Calculated properties

When Ta3GeN (Cmcm) is calculated with HISS, the density of states within about 0.4 eV of the Fermi level is 0.297 states/eV per atom.
We ran MACE-MPA-0 (machine-learned potential) on a Va_P (q = 0) center (next to 4 Ga) in Ga5AlN4P2 (P3) (36-atom supercell, elemental reference states) and found that its defect formation energy is 1.7 eV.
We ran GGA-PBEsol on Nb6BiSb (Pm-3) and found that its volume is 18 Å³ per atom.
We ran HLE17 on a Li_Si center in hexagonal YSi2 (doped with 6.25% lithium) and found that its density of states within about 0.4 eV of the Fermi level is 0.467 states/eV per atom.